{"formula": "CoSi2", "sg": "Fm-3m", "case": "fluorite-type structure, in tension along [211], other stresses relaxed", "xc": "DFT (r2SCAN)", "remark": "not checked against measurements; approximate; only a few wavevectors were tested", "ideal strength (true stress, limited by phonon instability) [GPa]": 14.2, "nominal tensile strain at the onset of instability [%]": 8.3}
{"formula": "W", "sg": "Pm-3n", "case": "A15-type, [100] tensile loading, transverse and shear stresses relaxed", "xc": "DFT (r2SCAN)", "remark": "not checked against measurements; approximate; only a few wavevectors were tested", "ideal strength (true stress, limited by phonon instability) [GPa]": 41.2, "nominal tensile strain at the onset of instability [%]": 13.2}
{"formula": "WC", "sg": "P-6m2", "case": "WC-type, uniaxial tension along [2-1-13], other stress components relaxed", "xc": "DFT (r2SCAN)", "remark": "not checked against measurements; approximate; only a few wavevectors were tested", "σ_true at first loss of stability (elastic instability) [GPa]": 57.3, "nominal tensile strain at the onset of instability [%]": 13.2}
{"formula": "RuSi", "sg": "Pm-3m", "case": "shear plane (112), shear direction [11-1], remaining stresses zero", "xc": "DFT (r2SCAN)", "remark": "not checked against measurements; approximate; only a few wavevectors were tested", "ideal strength (true stress, limited by phonon instability) [GPa]": 14.2, "engineering shear strain at which the crystal first becomes unstable [%]": 11.4}